We ran LAK on r2SCAN geometries on the O atom (of those within 4 Å) whose 1s level changes most at an O vacancy (charge 0) in amorphous In-Ga-Zn oxide (In:Ga:Zn = 1:1:2) (remark: such values missed their lab check; a learned potential made the glass; some sites may ionize in a larger cell; some sites aren't minima in HSE06; some sites include a lasting rearrangement of the glass) and found that its mean abs(C_Q) of ¹⁷O over 32 sites is 2.98 MHz, its lower end of the range of ¹⁷O C_Q magnitudes across 32 sites is 0.88 MHz, its largest absolute ¹⁷O quadrupole coupling constant C_Q among 32 sites is 5.21 MHz, its standard deviation (1σ) of the magnitude of the ¹⁷O quadrupolar coupling constant C_Q over 32 sites is 1.19 MHz, its average absolute ¹⁷O quadrupole coupling constant C_Q for the 4 sites where O is bonded to 2 Ga and 1 Zn is 4.65 MHz and its average absolute ¹⁷O quadrupole coupling constant C_Q for the 3 sites where O is bonded to 1 Ga and 3 Zn is 2.22 MHz.
We ran LAK on r2SCAN geometries on the O atom (of those within 4 Å) whose 1s level changes most at an O vacancy (charge +2) in low-density non-crystalline InGaZnO4 (mass density 4.75 g/cm³) (remark: such values missed their lab check; a learned potential made the glass; some sites aren't minima in HSE06; some sites include a lasting rearrangement of the glass) and found that its mean abs(C_Q) of ¹⁷O over 36 sites is 4.17 MHz, its lower end of the range of ¹⁷O C_Q magnitudes across 36 sites is 1.43 MHz, its largest absolute ¹⁷O quadrupole coupling constant C_Q among 36 sites is 6.34 MHz, its standard deviation (1σ) of the magnitude of the ¹⁷O quadrupolar coupling constant C_Q over 36 sites is 1.44 MHz and its average absolute ¹⁷O quadrupole coupling constant C_Q for the 5 sites where O is bonded to 2 In and 1 Ga is 4.92 MHz.
We ran DFT (r2SCAN) on the O atom (of those within 4 Å) whose 1s level changes most at an O vacancy (charge +2) in In-Zn-O in the amorphous phase (In:Zn at. ratio 1:3) (remark: such values missed their lab check; a learned potential made the glass; some sites include a lasting rearrangement of the glass) and found that its mean magnitude of the nuclear quadrupole coupling constant C_Q of ¹⁷O over the 8 sites bonded to 4 Zn is 3.01 MHz.
We ran LAK on r2SCAN geometries on a hydroxyl's O at interstitial H (charge +1) in In-Ga-O in the amorphous phase (In:Ga at. ratio 1:1) (remark: such values missed their lab check; a learned potential made the glass; some sites include a lasting rearrangement of the glass) and found that its mean abs(C_Q) of ¹⁷O over 32 sites is 5.63 MHz, its lower end of the range of ¹⁷O C_Q magnitudes across 32 sites is 1.92 MHz, its largest absolute ¹⁷O quadrupole coupling constant C_Q among 32 sites is 7.08 MHz, its standard deviation (1σ) of the magnitude of the ¹⁷O quadrupolar coupling constant C_Q over 32 sites is 1.12 MHz, its mean magnitude of the nuclear quadrupole coupling constant C_Q of ¹⁷O over the 5 sites bonded to 2 In is 5.90 MHz and its average absolute ¹⁷O quadrupole coupling constant C_Q for the 9 sites where O is bonded to 2 In and 1 Ga is 5.21 MHz.
We ran DFT (r2SCAN) on a hydroxyl's O at interstitial H (charge -1; with two electrons trapped on metals) in amorphous Ga-Zn oxide (Ga:Zn = 2:1) (remark: such values missed their lab check; a learned potential made the glass; some sites may ionize in a larger cell; some sites aren't minima in HSE06; most sites include a lasting rearrangement of the glass) and found that its average absolute ¹⁷O quadrupole coupling constant C_Q for the 10 sites where O is bonded to 1 Ga and 2 Zn is 5.15 MHz.
When a hydroxyl's O at interstitial H (charge +1) in amorphous oxide with a metal composition of In:Ga:Zn = 1:3:6 is calculated with DFT (r2SCAN) (remark: such values missed their lab check; a learned potential made the glass; some sites aren't minima in HSE06; some sites include a lasting rearrangement of the glass), the average absolute ¹⁷O quadrupole coupling constant C_Q for the 3 sites where O is bonded to 1 In and 1 Zn is 7.16 MHz, the average absolute ¹⁷O quadrupole coupling constant C_Q for the 6 sites where O is bonded to 1 In and 2 Zn is 4.43 MHz and the mean magnitude of the nuclear quadrupole coupling constant C_Q of ¹⁷O over the 8 sites bonded to 3 Zn is 4.55 MHz.
When the O atom (of those within 4 Å) whose 1s level changes most at an O vacancy (charge +2) in In-Zn-O in the amorphous phase (In:Zn at. ratio 1:2) is calculated with HSE06 on r2SCAN geometries (remark: such values missed their lab check; a learned potential made the glass; some sites aren't minima in HSE06; some sites include a lasting rearrangement of the glass), the average absolute ¹⁷O quadrupole coupling constant C_Q for the 10 sites where O is bonded to 1 In and 3 Zn is 2.96 MHz and the mean magnitude of the nuclear quadrupole coupling constant C_Q of ¹⁷O over the 5 sites bonded to 4 Zn is 3.02 MHz.
We ran DFT (r2SCAN) on a hydroxyl's O at interstitial H (charge +1) in amorphous In-Ga-Zn oxide (In:Ga:Zn = 2:1:2) (remark: such values missed their lab check; a learned potential made the glass; some sites aren't minima in HSE06; some sites include a lasting rearrangement of the glass) and found that its average absolute ¹⁷O quadrupole coupling constant C_Q for the 6 sites where O is bonded to 2 In and 1 Zn is 4.51 MHz, its average absolute ¹⁷O quadrupole coupling constant C_Q for the 4 sites where O is bonded to 1 In and 1 Zn is 5.54 MHz and its average absolute ¹⁷O quadrupole coupling constant C_Q for the 4 sites where O is bonded to 1 In and 2 Zn is 5.70 MHz.
We ran HSE06 on r2SCAN geometries on the O atom (of those within 4 Å) whose 1s level changes most at interstitial H (charge -1) in amorphous oxide with a metal composition of In:Ga:Zn = 1:1:4 (remark: such values missed their lab check; a learned potential made the glass; some sites include a lasting rearrangement of the glass; most sites probably have a lower form) and found that its average absolute ¹⁷O quadrupole coupling constant C_Q for the 5 sites where O is bonded to 1 In and 3 Zn is 2.95 MHz.